First-principles data

When the reaction Si3H8(g) → Si2H5* + SiH3* (dissociative adsorption) at the two atoms of one dimer (bare Ge and bare Ge) on Cl/Ge(001)-(2×1), Cl-covered everywhere but the reaction site (slab model with a 2.56 nm² lateral cell) is calculated with r²SCAN+rVV10, the ZPE(TS) − ZPE(adsorbed state) is 0.03 eV, the change in the transition-state energy on including ZPE, versus separated reactants is 0.06 eV and the zero-point energy correction to the adsorption energy before reaction is 0.03 eV. We ran r²SCAN+rVV10 on the ligand transfer F* + AlCl(CH3)2 → CH3* + AlFCl(CH3), which hands CH3 to a top Si atom (originally bonded to 3 O and 1 F) on amorphous SiO$_2$ surface with an F coverage of 4.1 nm⁻² (periodic surface cell, 1.45 nm² in area) (remark: one patch of a glass that a learned potential made) and found that its ΔE$_{ZPE}$ for the barrier measured from the adsorbed state is 0.02 eV, its difference in zero-point vibrational energy between the transition state and the separated reactants is 0.05 eV, its zero-point correction to the adsorption energy before reaction is 0.03 eV and its ZPE correction to the reaction energy (separated reactants → separated products) is 0.03 eV. We ran r²SCAN+rVV10 on the reaction SiH3CH3(g) → SiH2CH3* + H* (dissociative adsorption) at two bonded surface atoms (bare Ge and bare Ge) on H/Si(110) surface, H-covered everywhere but the reaction site (slab model with a 1.25 nm² lateral cell) and found that its ZPE(TS) − ZPE(adsorbed state) is -0.02 eV, its change in the transition-state energy on including ZPE, versus separated reactants is 0.00 eV, its zero-point energy correction to the adsorption energy before reaction is 0.03 eV and its difference in zero-point energy between the product and the separated reactants (product minus reactants) is 0.05 eV. We ran r²SCAN+rVV10 on the reaction SiH2Cl* → SiHCl* + H* (decomposition of an adsorbed fragment; the group's H moves to a surface Si atom that is bonded to its site, and its Si atom bonds to a surface Si atom that is bonded to its site) at neighbouring atoms of two dimers in one row (Si-SiH2Cl and Si-Cl) on otherwise clean Si(001)-2×1 (2.36 nm² cell) (remark: a bare dimer is flat rather than buckled in some state) and found that its zero-point correction to the activation barrier is -0.04 eV and its change in zero-point energy on reaction is -0.01 eV.